{"compound": "CaNiGa2", "space_group": "Cmcm", "method": "r²SCAN", "a-axis resistivity at room temperature [uOhm cm]": 16, "ρ_b(300 K) [uOhm cm]": 33, "electrical resistivity along the c axis at room temperature [uOhm cm]": 13}